Crystal; Symmetry; Functional; Result
rhombohedral LaRh2CoGa4 intermetallic; R-3m; GGA-PBEsol; E_f -0.62 eV per atom
Ti5Ru4Zn; P4/mmm; GGA-PBEsol; "elastic stiffness c33 303.2 GPa; elastic stiffness c44 95.04 GPa; νH 0.284; longitudinal wave speed cL in a polycrystal 6.424 km/s; polycrystalline shear wave velocity 3.529 km/s; Debye temperature from elastic constants 482.8 K"